The reaction Ba(CH3)* + F* → Ba vacancy + BaF(CH3)(g) at a top Ba atom (originally bonded to 7 F) on (111) BaF₂ (1.48 nm² surface cell) was studied in rev-vdW-DF2//r2SCAN+rVV10 (remark: not checked against measurements), where its desorption energy of the etch product equals 5.21 eV.
gaseous Ir(C2H4)2 (name: bis(ethylene)iridium) was studied in B2GP-PLYP-D3(BJ)//ωB97X-D3(BJ) (remark: not checked against measurements; includes a large, rough spin-orbit shift), where its vertical electron affinity equals 0.97 eV.
an isolated pair of neutral Ti and Se atoms (lowest electronic state found, relative to the separate atoms) was studied in scalar-relativistic MP2 (remark: not checked against measurements), where its interaction energy (0.6 Å apart) equals 712.8 eV, its interaction energy (0.7 Å apart) equals 433.9 eV, its interaction energy (0.8 Å apart) equals 275.7 eV, its interaction energy (0.9 Å apart) equals 176.2 eV, its interaction energy (1 Å apart) equals 112.7 eV and its interaction energy (1.2 Å apart) equals 45.93 eV.
Within LAK on r2SCAN geometries, a Zn atom (bonded to 4 O; 2.69 Å from the defect) at an O vacancy (charge 0; the missing O was bonded to 2 In and 1 Zn; nearest metals Zn at 1.7 Å, In at 1.8 Å, In at 2.2 Å, Zn at 2.7 Å and Zn at 3.1 Å) in a-InGaZnO₄ (remark: such values missed their lab check; a learned potential made the glass) is found to have a quadrupole coupling C_Q of ⁶⁷Zn of 24.9 MHz.
Slip by 1/3[2-1-10] on (0001) in yttrium (Y) (space group P6₃/mmc, hexagonal) was studied in r2SCAN (remark: not checked against measurements), where its unstable stacking fault energy (relaxed only along the normal) equals 372 mJ/m², its fraction of the slip at the energy's maximum (relaxed only along the normal) equals 0.5 and its greatest restoring stress (relaxed only along the normal) equals 3.56 GPa.
an amorphous ZrO₂ layer deposited on amorphous SiO₂ (interface (1)) was studied in TASK (remark: one small model of the interface; the same calculation in HSE06 missed its lab check), where its valence band offset (VBM of amorphous ZrO2 less that of amorphous SiO2) equals 0.78 eV and its conduction band offset (CBM of amorphous SiO2 less that of amorphous ZrO2) equals 3.04 eV.
loss of one H atom from adsorbed CH₂ to the surface, forming CH* and H*, on Si-terminated TaSi₂(101̄2) was studied in optB88-vdW//rev-vdW-DF2 (remark: the same calculation in rev-vdW-DF2 missed its lab check; the surface itself rearranges), where its activation barrier from the adsorbed reactant equals 0.58 eV.
monoclinic HfO₂, space group P21/c, doped with yttrium (6.25% of cation sites) and containing 1.56% compensating oxygen vacancies (epitaxial constraint: polar phase (001), biaxial strain -1%, orientation of lowest energy for this phase, 1 SQS, Hf₃₀Y₂O₆₃) was studied in PBEsol (remark: not checked against measurements), where its shortest edge of the pseudocubic cell equals 4.983 Å, its middle edge of the pseudocubic cell equals 5.189 Å and its longest edge of the pseudocubic cell equals 5.320 Å.
Within a collision-limit estimate on CCSD(T)//PBE0-D3(BJ), the gas-phase reaction [InCl2(OtBu)]2 → 2 InCl2(OtBu) (remark: not checked against measurements) is found to have a log10 of an upper bound on the high-pressure rate constant in s⁻¹ (200 °C) of -8.5, a log10 of an upper bound on the high-pressure rate constant in s⁻¹ (300 °C) of -3.3 and a log10 of an upper bound on the high-pressure rate constant in s⁻¹ (400 °C) of 0.3.
Within ωB97M-V//ωB97X-D3(BJ), the gas-phase dissociation Sn(nBu)Cl3⁻ → Sn(nBu)Cl2⁻ + Cl (remark: not checked against measurements) is found to have a dissociation energy at 0 K of 2.42 eV.
Within rev-vdW-DF2//r2SCAN+rVV10, the reaction Si(nBu)(OH)3 → C4H11O3Si* + H* (by O-H scission; Si(nBu)(OH)3 = butyltrihydroxysilane) on amorphous Al2O3 with 7.2 OH per nm² (1.11 nm² cell) (remark: not checked against measurements; one patch of a glass that a learned potential made; the slab has a lower form) is found to have a reaction energy (from the separated reactants to the adsorbed products) of -1.39 eV.
Al(CH₃CH(CH₃)O)I/Al₃Ti(110) (Al termination) was studied in rev-vdW-DF2, where its Al-I bond length within the adsorbate equals 2.57 Å.
Within HISS, interstitial hydrogen in amorphous indium gallium oxide (In:Ga = 1:5) (simulation cell of 180 atoms, sample ID 3) (remark: a learned potential made the glass; the activation energy is too high, to judge by measurements; the highest saddle's energy is only estimated) is found to have a long-range migration barrier from the deepest site (charge +1) of 1.85 eV.
the reaction MoH(CO)₄(g) + e⁻ → MoH(CO)₃(g) + CO⁺(g) + 2e⁻ was studied in B2GP-PLYP-D3(BJ)//ωB97X-D3(BJ) (remark: not checked against measurements), where its thermochemical threshold energy at 0 K equals 15.66 eV.
Within DD-r2SCAN, the C_Si–V_Si center in zinc-blende SiGe (ordered alloy, total magnetic moment 0 μB for q = 0 and 1 μB for q = -1) (remark: the same atoms are lower as another defect; the spin is unsure) is found to have a transition level above valence band (0/-1) of 0.37 eV and a transition level below conduction band (0/-1) of 0.73 eV.
TaNi2Te2 (space group Pnma) (r2SCAN structure, axes b < a < c) was studied in r2SCAN (remark: without dispersion, so weakly bound layers or chains may lie too far apart), where its mean Fermi velocity equals 3.83 ×10⁵ m/s.
Within r2SCAN+rVV10, Mg and Zr co-doped wurtzite GaN (8.33% and 8.33% of cation sites, respectively) ((0001) thin film under +2% biaxial strain, one quasirandom Ga₄₀Mg₄Zr₄N₄₈ supercell, monodomain state) (remark: this method missed its lab check) is found to have a piezoelectric constant d33,f of a clamped film (along its normal) of 5.57 pm/V.
Within r2SCAN, an O atom (bonded to 4 In; 2.82 Å from the defect) at interstitial H (charge -1; as H on metal; nearest metals Zn at 1.6 Å, In at 2.0 Å, In at 3.3 Å, Ga at 3.4 Å and In at 3.6 Å) in a-InGaZnO (In:Ga:Zn = 2:2:1) (remark: not checked against measurements; a learned potential made the glass; usually not the lowest form at this charge; includes a lasting rearrangement of the glass; without the cell's charged background, about 0.2 eV higher per unit of positive charge; with the core hole its sign may differ) is found to have an initial-state O 1s binding-energy shift (relative to its element's mean in the defect-free film) of 0.23 eV and an initial-state O 1s binding-energy shift (relative to the same atom without the defect) of -0.06 eV.
Within transition-state theory on rev-vdW-DF2//r2SCAN+rVV10, the reaction HfCl4 → HfCl3* + Cl* at a full inhibitor layer of acetylacetone (enol) (bound by Hacac → C5H7O2* + H*; 2.6 per nm²), less one molecule per cell, on bare C54-TiSi2(001) (1.57 nm² cell, gas at 10 Pa) (remark: not checked against measurements; from a constrained structure, not a true saddle; the slab has a lower form; with estimated vibrations) is found to have a Arrhenius activation energy of the reaction from the adsorbed state (250 °C) of 0.40 eV, a log10 of the rate constant of the reaction from the adsorbed state in s⁻¹ (250 °C) of 9.2, a log10 of the reverse rate constant in s⁻¹ (250 °C) of 11.5 and a log10 of the forward rate per site in s⁻¹, ignoring the reverse reaction (250 °C) of 4.1.
The point defect Br_N in gallium mononitride (GaN) (q = +2, defect density 1×10²⁰ cm⁻³, RTA at 300 K, without phonon-carrier scattering) was studied in PBEsol (partly with r2SCAN force constants) + T-matrix and Boltzmann transport (remark: the same calculation in r2SCAN missed its lab check on dopants that give free carriers; the defect's scattering is probably a little low), where its phonon frequency (below which 50% of the heat is carried) equals 1.7 THz and its phonon mean free path (below which 50% of the heat is carried) equals 1100 nm.
Within r2SCAN, an H atom (neighbours In at 1.88 Å (which has 5 O), In at 2.05 Å (5 O); nearest O at 2.62 and 2.73 Å) at an O vacancy holding one H (charge -1; as H on metal; the missing O was bonded to 2 In and 1 Ga; nearest metals Ga at 1.6 Å, In at 1.9 Å, In at 2.3 Å, In at 3.2 Å and Zn at 3.3 Å) in a-InGaZnO (In:Ga:Zn = 1:2:1) (remark: such values missed their lab check, which had only other elements; a learned potential made the glass; metals trap two of the electrons, and in HSE06 such forms are almost never as stable as charge +1; the sign means little, as η is near 1) is found to have a quadrupole coupling C_Q of ²H of -0.029 MHz and a field-gradient asymmetry η of 0.99.
The point defect Sb_Al in aluminium nitride (AlN) (neutral charge state) was studied in r2SCAN, where its distance from Sb to N (the 3 nearest N) equals 2.09 Å, its stretching force constant between Sb and N (the 3 nearest N) equals 10.9 eV/Å², its distance from Sb to N (the 4th nearest N) equals 2.62 Å and its stretching force constant between Sb and N (the 4th nearest N) equals 0.7 eV/Å².
an unsupported (101) slab of rutile TiO₂ (space group P42/mnm) containing 6 cation layers (2×1 surface unit cell, area 50 Å², NH₃ adsorbed on both sides, 1 on each) was studied in LDA on r2SCAN+rVV10 geometries (remark: not checked against measurements; sensitive to the arrangement of H), where its magnitude of the difference between its faces' vacuum levels equals 0.00 eV.
An O atom (neighbours In at 2.04 Å (which has 4 O), In at 2.15 Å (6 O), In at 2.20 Å (5 O), In at 2.24 Å (6 O); 2.71 Å from the defect) at an O vacancy (charge +1; the missing O was bonded to 3 In and 1 Ga; nearest metals In at 1.9 Å, Ga at 2.2 Å, In at 2.7 Å, In at 3.4 Å and In at 3.6 Å) in a-InGaZnO (In:Ga:Zn = 2:1:1) was studied in r2SCAN (remark: a learned potential made the glass; this form is never the stable one in HSE06), where its net s spin on the atom (in its PAW sphere) equals 0.007 electrons and its net p spin on the atom (in its PAW sphere) equals 0.048 electrons.